DFT results

Formula & System & Theory & Remark & Minimum energy thermochemically required for the reaction at 0 K [eV] \\
\hline
electron-impact fragmentation of AlHFCl gas into the cation AlFCl⁺ and the atomic anion H⁻ & - & CCSD(T)//ωB97X-D3(BJ) & not checked against measurements & 11.09 \\
the gas-phase dissociative electron attachment e⁻ + MeCH=NH → CH2CHNH + H⁻ & parent molecule: ethanimine & r2SCAN-D4//ωB97X-D3(BJ) & not checked against measurements & 2.96 \\
electron-impact fragmentation of ZnHI gas into the cation ZnI⁺ and the atomic anion H⁻ & - & B2GP-PLYP-D3(BJ)//ωB97X-D3(BJ) & not checked against measurements & 10.90 \\
gas-phase ion-pair dissociation e⁻ + CrO₂H₂ → Cr(O)H₂⁺ (rearranged) + O⁻ + e⁻ & - & ωB97M-V//ωB97X-D3(BJ) & not checked against measurements; unsure, as CCSD(T) disagrees; the double hybrid and the other functionals disagree & 10.97 \\